Si–O bond cleavage in Si(OH)$_{3}$-OSiH$_{3}$ (SiO$_{2}$ cluster model) by HF with HCl in aqueous solution, associative route in 1 M pre-associated etchant with 3 extra explicit solvent waters, an alternative to the lowest-lying route located
functional: ωB97M-V/C-PCM//B3LYP-D4
remark: this method missed its lab check
Gibbs energy barrier at 25 °C (largest rise from the reactants or any minimum reached first): 65.1 kJ/mol

aqueous reaction of H$_{3}$PO$_{4}$ with Si(NHSiH$_{3}$)(OH)$_{2}$–NHSiH$_{3}$ (a molecular model of silicon nitride) to cleave the Si–N linkage, 3 additional explicit H₂O, etchant at 1 mol L⁻¹, associative reaction path
functional: ωB97M-V/C-PCM//B3LYP-D4
remark: this method missed its lab check; ωB97M-V's Si-N barriers are far below those from measured etch rates
Gibbs energy barrier at 25 °C (largest rise from the reactants or any minimum reached first): 41.9 kJ/mol
log10 of the Eyring rate per bond in s⁻¹ (25 °C, 1 mol/L of etchant): 5.5

the aqueous cleavage of the Ge-H bond of GeH(SiH3)F-H (a cluster model of SiGe) by HF, 3 further explicit waters, etchant at 1 mol/L, associative path
functional: LC-ωPBE-D3(BJ)/SMD//B3LYP-D4
remark: this method missed its lab check; ωB97M-V's barriers for Ge and SiGe are far above those from measured etch rates
Gibbs energy barrier at 25 °C (largest rise from the reactants or any minimum reached first): 128.7 kJ/mol
log10 of the Eyring rate per bond in s⁻¹ (25 °C, 1 mol/L of etchant): -9.8

the aqueous cleavage of the Ge-Ge bond of GeH2(GeH3)-GeH3 (a cluster model of germanium) by HF with HCl, 3 further explicit waters, etchant at 1 mol/L, its parts already together, direct path with no adduct
functional: LC-ωPBE-D3(BJ)/SMD//B3LYP-D4
remark: this method missed its lab check; ωB97M-V's barriers for Ge and SiGe are far above those from measured etch rates
Gibbs energy barrier at 25 °C (largest rise from the reactants or any minimum reached first): 172.2 kJ/mol
log10 of the Eyring rate per bond in s⁻¹ (25 °C, 1 mol/L of preassociated etchant): -17.4

aqueous cleavage of the Si-C bond of Si(OH)3-CH=CH2 (a cluster model of a low-k film, as made or after a plasma) by HF, 3 additional explicit water molecules, 1 M etchant, direct pathway without an adduct, not the lowest path found
functional: LC-ωPBE-D3(BJ)/SMD//B3LYP-D4
remark: this method missed its lab check
Gibbs energy barrier at 25 °C (largest rise from the reactants or any minimum reached first): 150.5 kJ/mol

cleavage by aqueous HF of the Ti–N bond in a Ti(OH)$_{3}$-NH$_{2}$ cluster modeling the oxidized surface of titanium nitride, 3 additional explicit water molecules, 1 M etchant, pathway in which the metal first binds the incoming group
functional: PBE0-D3(BJ)/SMD//B3LYP-D4
remark: this method missed its lab check; the metal has fewer neighbors than in many solids, so may react far more easily than its film; the metal may hold too few waters; ωB97M-V's barriers on metals are below measured ones
Gibbs energy barrier at 25 °C (largest rise from the reactants or any minimum reached first): 28.4 kJ/mol
log10 of the Eyring rate per bond in s⁻¹ (25 °C, 1 mol/L of etchant): 7.8

HF$_{2}$⁻-induced rupture of the Si–H bond of SiH$_{3}$-H in aqueous media, 3 additional explicit H₂O, etchant at 1 mol L⁻¹, associative reaction path
functional: ωB97M-V/SMD//B3LYP-D4
remark: this method missed its lab check
Gibbs energy barrier at 25 °C (largest rise from the reactants or any minimum reached first): 69.5 kJ/mol
log10 of the Eyring rate per bond in s⁻¹ (25 °C, 1 mol/L of etchant): 0.6
log10 of the second-order Eyring rate constant per bond in L mol⁻¹ s⁻¹ (25 °C, dilute limit): 0.6

wet-etch step in which HF in water breaks the Ga-P bond of the GaP cluster model Ga(OH)$_{2}$(H$_{2}$O)-PH$_{2}$, 3 additional explicit water molecules, 1 M etchant, pathway in which the metal first binds the incoming group
functional: PBE0-D3(BJ)/SMD//B3LYP-D4
remark: this method missed its lab check; the metal has fewer neighbors than in many solids, so may react far more easily than its film; the metal may hold too few waters; ωB97M-V's barriers on metals are below measured ones
Gibbs energy barrier at 25 °C (largest rise from the reactants or any minimum reached first): 63.9 kJ/mol
log10 of the Eyring rate per bond in s⁻¹ (25 °C, 1 mol/L of etchant): 1.6

cleavage of the Al–O bond of Al(OH)$_{2}$(H$_{2}$O)–OSi(OH)$_{3}$, a molecular model of aluminum silicate, by HF together with H$_{3}$O⁺ in water, 1 M pre-complexed etchant, +3 explicit H2O, new metal-ligand bond forms first
functional: DLPNO-CCSD(T)/CBS//B3LYP-D4 plus ωB97M-V/SMD solvation
remark: this method missed its lab check; the metal has fewer neighbors than in many solids, so may react far more easily than its film; the metal may hold too few waters; ωB97M-V's barriers on metals are below measured ones; forms with a further bridge, which can be much lower, were left out
Gibbs energy barrier at 25 °C (largest rise from the reactants or any minimum reached first): 78.2 kJ/mol
log10 of the Eyring rate per bond in s⁻¹ (25 °C, 1 mol/L of preassociated etchant): -0.9

OH⁻-mediated Ge–O bond scission in the GeO$_{2}$ model cluster Ge(OH)F$_{2}$-OGe(OH)$_{3}$ in water, 1 M etchant, 3 more waters treated explicitly, associative channel, distinct from the lowest-lying path found
functional: PBE0-D3(BJ)/SMD//B3LYP-D4
remark: this method missed its lab check
Gibbs energy barrier at 25 °C (largest rise from the reactants or any minimum reached first): 57.9 kJ/mol

aqueous-phase reaction of HF with Si(OH)$_{3}$-SiH$_{3}$ (Si cluster model) that breaks the Si-Si bond, 1 M etchant, 4 more waters treated explicitly, associative channel, distinct from the lowest-lying path found
functional: ωB97M-V/C-PCM//B3LYP-D4
remark: this method missed its lab check
Gibbs energy barrier at 25 °C (largest rise from the reactants or any minimum reached first): 76.4 kJ/mol

the aqueous cleavage of the Y-O bond of Y(OH)2(H2O)-OSi(OH)3 (a cluster model of a silicate of Y) by H3PO4, 3 further explicit waters, etchant at 1 mol/L, an alternative to the lowest path found, a path on which the metal first binds the new group
functional: LC-ωPBE-D3(BJ)/SMD//B3LYP-D4
remark: this method missed its lab check; the metal has fewer neighbors than in many solids, so may react far more easily than its film; the metal may hold too few waters; ωB97M-V's barriers on metals are below measured ones; forms with a further bridge, which can be much lower, were left out
Gibbs energy barrier at 25 °C (largest rise from the reactants or any minimum reached first): 53.7 kJ/mol

the aqueous cleavage of the Si-O bond of SiF3-OB(OH)3⁻ (a cluster model of borosilicate glass) by OH⁻, 3 further explicit waters, etchant at 1 mol/L, a second alternative to the lowest path found, associative path
functional: LC-ωPBE-D3(BJ)/SMD//B3LYP-D4
remark: this method missed its lab check; continuum solvation is poor at so high a charge
Gibbs energy barrier at 25 °C (largest rise from the reactants or any minimum reached first): 63.5 kJ/mol

HF$_{2}$⁻-mediated Si–O bond scission in the SiO$_{2}$ model cluster Si(OH)$_{2}$F-OSi(OH)$_{3}$ in water, 3 additional explicit H₂O, etchant at 1 mol L⁻¹, associative reaction path
functional: ωB97M-V/SMD//B3LYP-D4
remark: this method missed its lab check
Gibbs energy barrier at 25 °C (largest rise from the reactants or any minimum reached first): 35.8 kJ/mol
log10 of the Eyring rate per bond in s⁻¹ (25 °C, 1 mol/L of etchant): 6.5
log10 of the second-order Eyring rate constant per bond in L mol⁻¹ s⁻¹ (25 °C, dilute limit): 7.2

the aqueous cleavage of the Si-O bond of Si(OSiH3)2(CH3)-OSiH3 (a cluster model of a low-k organosilicate) by HCl, 3 further explicit waters, etchant at 1 mol/L, its parts already together, an alternative to the lowest path found, associative path
functional: PBE0-D3(BJ)/SMD//B3LYP-D4
remark: this method missed its lab check
Gibbs energy barrier at 25 °C (largest rise from the reactants or any minimum reached first): 97.1 kJ/mol

the aqueous cleavage of the Ge-N bond of Ge(OH)3-NH2 (a cluster model of the oxidised surface of a nitride of Ge) by HF, 3 further explicit waters, etchant at 1 mol/L, associative path
functional: PBE0-D3(BJ)/SMD//B3LYP-D4
remark: this method missed its lab check; a structure keeps a stray imaginary mode
Gibbs energy barrier at 25 °C (largest rise from the reactants or any minimum reached first): 36.4 kJ/mol
log10 of the Eyring rate per bond in s⁻¹ (25 °C, 1 mol/L of etchant): 6.4

the aqueous cleavage of the Ge-H bond of Ge(GeH3)(OH)2-H (a cluster model of germanium) by HF2⁻, 3 further explicit waters, etchant at 1 mol/L, associative path
functional: PBE0-D3(BJ)/SMD//B3LYP-D4
remark: this method missed its lab check; ωB97M-V's barriers for Ge and SiGe are far above those from measured etch rates
Gibbs energy barrier at 25 °C (largest rise from the reactants or any minimum reached first): 109.8 kJ/mol
log10 of the Eyring rate per bond in s⁻¹ (25 °C, 1 mol/L of etchant): -6.5

combined attack of HF and H$_{3}$O⁺ on a Si(OH)$_{3}$-OSiH$_{3}$ cluster representing SiO$_{2}$ with Si–O bond rupture in aqueous medium, 1 M pre-complexed etchant, +3 explicit H2O, associative route
functional: DLPNO-CCSD(T)/CBS//B3LYP-D4 plus ωB97M-V/SMD solvation
remark: this method missed its lab check
Gibbs energy barrier at 25 °C (largest rise from the reactants or any minimum reached first): 70.0 kJ/mol
log10 of the Eyring rate per bond in s⁻¹ (25 °C, 1 mol/L of preassociated etchant): 0.5

the aqueous oxidation of the Si-Ge bond of Si(GeH3)2(OH)-GeH3 (a cluster model of SiGe) by peracetic acid, 3 further explicit waters, etchant at 1 mol/L, multistep oxidation
functional: LC-ωPBE-D3(BJ)/SMD//B3LYP-D4
remark: this method missed its lab check; ωB97M-V's barriers for Ge and SiGe are far above those from measured etch rates
Gibbs energy barrier at 25 °C (largest rise from the reactants or any minimum reached first): 106.9 kJ/mol
log10 of the Eyring rate per bond in s⁻¹ (25 °C, 1 mol/L of etchant): -5.9

aqueous cleavage of the Si-Br bond of Si(SiH3)3-Br (a cluster model of silicon after a halogen's etch) by water (helped by NH4⁺), 3 additional explicit H₂O, etchant at 1 mol L⁻¹, associative reaction path
functional: r²SCAN-D4/SMD//B3LYP-D4
remark: this method missed its lab check
Gibbs energy barrier at 25 °C (largest rise from the reactants or any minimum reached first): 39.0 kJ/mol
log10 of the Eyring rate per bond in s⁻¹ (25 °C, 1 mol/L of etchant): 6.0

water attack facilitated by NH$_{3}$(aq) on the SiN_x model cluster Si(NH$_{2}$)$_{2}$F-NHSiH$_{3}$ with rupture of the Si–N bond, 3 additional explicit H₂O, etchant at 1 mol L⁻¹, associative reaction path
functional: PBE0-D3(BJ)/SMD//B3LYP-D4
remark: this method missed its lab check; probably overstates the barrier, as another protonated group would leave first; another path, with a much lower barrier, may be taken instead; ωB97M-V's Si-N barriers are far below those from measured etch rates
Gibbs energy barrier at 25 °C (largest rise from the reactants or any minimum reached first): 46.6 kJ/mol
log10 of the Eyring rate per bond in s⁻¹ (25 °C, 1 mol/L of etchant): 4.6

the aqueous cleavage of the Si-Ge bond of Si(GeH3)2F-GeH3 (a cluster model of SiGe) by OH⁻, 3 further explicit waters, etchant at 1 mol/L, associative path
functional: ωB97M-V/SMD//B3LYP-D4
remark: this method missed its lab check; ωB97M-V's barriers for Ge and SiGe are far above those from measured etch rates
Gibbs energy barrier at 25 °C (largest rise from the reactants or any minimum reached first): 32.7 kJ/mol
log10 of the Eyring rate per bond in s⁻¹ (25 °C, 1 mol/L of etchant): 7.1
log10 of the second-order Eyring rate constant per bond in L mol⁻¹ s⁻¹ (25 °C, dilute limit): 7.1

aqueous cleavage of the Sn-O bond of Sn(OH)3-OGa(OH)2(H2O) (a cluster model of an oxide of In, Ga, Zn or Sn, such as IGZO or ITO) by acid hydrolysis with H3O⁺, 1 M etchant, +3 explicit H2O, hydrolytic cleavage
functional: LC-ωPBE-D3(BJ)/SMD//B3LYP-D4
remark: this method missed its lab check; the metal has fewer neighbors than in many solids, so may react far more easily than its film; the metal may hold too few waters; ωB97M-V's barriers on metals are below measured ones; forms with a further bridge, which can be much lower, were left out
Gibbs energy barrier at 25 °C (largest rise from the reactants or any minimum reached first): 40.8 kJ/mol
log10 of the Eyring rate per bond in s⁻¹ (25 °C, 1 mol/L of etchant): 5.6

aqueous reaction between the OH⁻ anion and Si(SiH$_{3}$)F$_{2}$-H (a cluster analogue of silicon) that breaks the Si–H bond, 1 M etchant, 3 more waters treated explicitly, associative channel, distinct from the lowest-lying path found
functional: ωB97M-V/C-PCM//B3LYP-D4
remark: this method missed its lab check; rough, as a constrained structure stands in for a saddle
Gibbs energy barrier at 25 °C (largest rise from the reactants or any minimum reached first): 74.2 kJ/mol

HF$_{2}$⁻-induced Ge–O bond breaking in the oxidized-SiGe model compound Ge(OH)$_{2}$F-OSiH$_{3}$ in water, 3 additional explicit H₂O, etchant at 1 mol L⁻¹, associative reaction path
functional: ωB97M-V/SMD//B3LYP-D4
remark: this method missed its lab check
Gibbs energy barrier at 25 °C (largest rise from the reactants or any minimum reached first): 31.0 kJ/mol
log10 of the Eyring rate per bond in s⁻¹ (25 °C, 1 mol/L of etchant): 7.4

the aqueous cleavage of the Si-Si bond of Si(OSiH3)(SiH3)(OH)-SiH3 (a cluster model of silicon with oxygen) by OH⁻, 3 further explicit waters, etchant at 1 mol/L, associative path
functional: LC-ωPBE-D3(BJ)/SMD//B3LYP-D4
remark: this method missed its lab check
Gibbs energy barrier at 25 °C (largest rise from the reactants or any minimum reached first): 53.9 kJ/mol
log10 of the Eyring rate per bond in s⁻¹ (25 °C, 1 mol/L of etchant): 3.4

Al–N bond cleavage in Al(OH)$_{2}$(H$_{2}$O)-NHAl(OH)$_{2}$(H$_{2}$O) (a cluster model of AlN) by F⁻ in aqueous solution, 3 additional explicit water molecules, 1 M etchant, pathway in which the metal first binds the incoming group
functional: r²SCAN-D4/SMD//B3LYP-D4
remark: this method missed its lab check; the metal has fewer neighbors than in many solids, so may react far more easily than its film; the metal may hold too few waters; ωB97M-V's barriers on metals are below measured ones; forms with a further bridge, which can be much lower, were left out
Gibbs energy barrier at 25 °C (largest rise from the reactants or any minimum reached first): 49.3 kJ/mol
log10 of the Eyring rate per bond in s⁻¹ (25 °C, 1 mol/L of etchant): 4.2

aqueous cleavage of the In-O bond of In(OH)2(H2O)-OSn(OH)3 (a cluster model of an oxide of In, Ga, Zn or Sn, such as IGZO or ITO) by acid hydrolysis with H3O⁺, 1 M etchant, +3 explicit H2O, hydrolytic cleavage
functional: r²SCAN-D4/SMD//B3LYP-D4
remark: this method missed its lab check; the metal has fewer neighbors than in many solids, so may react far more easily than its film; the metal may hold too few waters; ωB97M-V's barriers on metals are below measured ones; forms with a further bridge, which can be much lower, were left out
Gibbs energy barrier at 25 °C (largest rise from the reactants or any minimum reached first): 46.0 kJ/mol
log10 of the Eyring rate per bond in s⁻¹ (25 °C, 1 mol/L of etchant): 4.7

Si-N bond breaking by H2O (aqueous, Si3N4 cluster model Si(NH$_{2}$)$_{3}$-NH$_{2}$), alternative associative route rather than the lowest found, in neat water with 3 additional explicit waters
functional: PBE0-D3(BJ)/SMD//B3LYP-D4
remark: this method missed its lab check; ωB97M-V's Si-N barriers are far below those from measured etch rates
Gibbs energy barrier at 25 °C (largest rise from the reactants or any minimum reached first): 71.1 kJ/mol

aqueous-phase reaction of the [GeF$_{4}$-F]⁻ anion with water to break the Ge-F bond, in neat water with 3 additional explicit waters, associative route
functional: r²SCAN-D4/SMD//B3LYP-D4
remark: this method missed its lab check
Gibbs energy barrier at 25 °C (largest rise from the reactants or any minimum reached first): 61.0 kJ/mol
log10 of the Eyring rate per bond in s⁻¹ (25 °C, in pure water): 2.1

aqueous cleavage of the Si-N bond of Si(OH)2-NH in the ring Si(OH)2NH(SiH2NH) (a cluster model of silicon nitride) by F⁻, 3 additional explicit H₂O, etchant at 1 mol L⁻¹, associative reaction path
functional: r²SCAN-D4/SMD//B3LYP-D4
remark: this method missed its lab check; ωB97M-V's Si-N barriers are far below those from measured etch rates
Gibbs energy barrier at 25 °C (largest rise from the reactants or any minimum reached first): 29.9 kJ/mol
log10 of the Eyring rate per bond in s⁻¹ (25 °C, 1 mol/L of etchant): 7.6

combined attack of HF and H$_{3}$O⁺ on a Si(OSiH$_{3}$)(OH)$_{2}$-OH cluster representing SiO$_{2}$ with Si–O bond rupture in aqueous medium, associative route in 1 M pre-associated etchant with 3 extra explicit solvent waters, an alternative to the lowest-lying route located
functional: LC-ωPBE-D3(BJ)/SMD//B3LYP-D4
remark: this method missed its lab check
Gibbs energy barrier at 25 °C (largest rise from the reactants or any minimum reached first): 74.7 kJ/mol